Simulation summary

At the r²SCAN+rVV10 level, hexagonal BO9Sm3W (No. 173) shows a V/N of 12.3 A^3/atom. According to r²SCAN+U, the (201) facet of monoclinic CrGaO3 (No. 15) has a surface energy per unit area of 1.51 J m⁻². According to r²SCAN, tetragonal Li3S4V (No. 121) (temperature: 300, grain: 20) has a LTC in the direction of easiest heat flow at 300 K from the phonon Boltzmann equation at the r2SCAN level of 4.67 W/m-K, a κL (avg., isotopically pure, 300 K, r2SCAN-BTE) of 4.49 W/m-K, a r2SCAN BTE 4ph share of heat-carrying phonon scattering at T = 300 K of 28.9 %, a phonon mean free path at which the normalized cumulative κL reaches 0.5 (BTE with r2SCAN, T = 300 K) of 33.0 nm, an a-axis lattice thermal conductivity at 300 K (r2SCAN, phonon BTE) of 4.67 W/m-K and a b-axis κl at T = 300 K obtained by solving the BTE with the r²SCAN functional of 4.67 W/m-K. According to r²SCAN, orthorhombic CaCuSn (No. 44) has a V/N of 22.1 A^3/atom.